Simulation summary

1. bare Ru(0001) surface, C atom (in C4H10NSi; bonded to 2 H and C, and to 2 Ru of the surface) of reacted SiH3(NEt2) (split into C4H10NSi (on Ru) and 3 × H (on Ru)), θ = 0.99 nm⁻²: r²SCAN ΔSCF on r²SCAN+rVV10 geometries (remark: its lab check passed, but had no case like this; other products may be lower) core-level C 1s binding energy (from the Fermi level, calibrated to one measured line) 283.98 eV
2. α-cristobalite SiO2(101) surface with 2.4 OSi(CH3)3 and 2.4 OH groups per nm², C atom (in C4H8O; bonded to 2 H and 2 C; one of 2 alike) of reacted butanal (turned into C5H11O (with CH3 from the slab, on Si)), θ = 0.61 nm⁻²: HSE06 ΔSCF on r²SCAN+rVV10 geometries (remark: its lab check passed, but had no case like this; one of several forms of this termination; other products may be lower) core-level C 1s binding energy (from the vacuum level of the adsorbate-free surface, calibrated to one measured line) 289.69 eV
3. (-111) face of monoclinic-phase HfO2 hydroxylated to 2.3 terminal and 2.3 bridging OH nm⁻² with 2.3 coadsorbed H2O nm⁻², C atom (in CHO2; bonded to H and 2 O) of reacted HCOOH (split into CHO2 (on Hf) and H (on O)), θ = 0.76 nm⁻²: r²SCAN ΔSCF on r²SCAN+rVV10 geometries (remark: its lab check passed, but had no case like this; other products may be lower; less sure, as electrons probably drifted into a level that the hole pulls down) core-level C 1s binding energy (from the vacuum level of the adsorbate-free surface, calibrated to one measured line) 293.52 eV
4. pristine α-Al2O3(0001), C atom (in CH3; bonded to 3 H, and to Al of the surface; one of 2 alike) of reacted InMe3 (split into CH3In (on O) and 2 × CH3 (on Al)), θ = 0.73 nm⁻²: r²SCAN ΔSCF on r²SCAN+rVV10 geometries (remark: its lab check passed, but had no case like this; other products may be lower) core-level C 1s binding energy (from the vacuum level of the adsorbate-free surface, calibrated to one measured line) 288.28 eV
5. Mo(110)-(2×1)-O (θ = 1/2, 3-fold hollow sites), C atom (in C6H15O3Si; bonded to 3 H and C; one of 3 alike) of reacted Si(OEt)4 (split into C6H15O3Si (on Mo and O) and C2H5O (on Mo)), θ = 0.89 nm⁻²: r²SCAN ΔSCF on r²SCAN+rVV10 geometries (remark: its lab check passed, but had no case like this; other products may be lower; the hole is probably overscreened in this small cell; a charge-transfer final state, so the main line may lie higher) core-level C 1s binding energy (from the Fermi level, calibrated to one measured line) 285.71 eV
6. bare Si(100), with buckled dimers (p(2×2)), C atom (bonded to 3 H and Si; one of 3 alike) of intact adsorbed SiHMe3, coverage 0.85 per nm²: PBEsol ΔSCF on r²SCAN+rVV10 geometries (remark: its lab check passed, but had no case like this) core-level C 1s binding energy (from the vacuum level of the adsorbate-free surface, calibrated to one measured line) 289.51 eV